Computed values

| Formula | System | Method | Remark | Effective k value along c over ±1 MV/cm | Electric polarisation induced by a 1 MV/cm field in the less polarisable sense of the c axis [μC cm⁻²] | Energy storage density at 1 MV/cm in the stiffer direction along the c axis [J/cm³] | P(1 MV/cm) − P(0) along c in the softer sense [μC cm⁻²] | Energy stored per unit volume at 1 MV/cm with the field along c in the more easily polarised sense [J/cm³] |
|---|---|---|---|---|---|---|---|---|
| rutile TiO₂ supercell (12 formula units) containing 1 oxygen vacancy and 2 Lu substituting for Ti | lowest arrangement found, stress-free, space group Pm, the ideal rutile cell's axes a ≤ b, single domain at 0 K and fixed strain | DFT-PBEsol | the same calculation in r2SCAN+rVV10 missed its lab check; the rutile cell can't hold a distortion that may lower it; the cell is polar, so this may be a frozen ferroelectric's response; undoped rutile TiO2 comes out much too soft | 56.8 | 4.37 | 2.14 | 5.52 | 2.91 |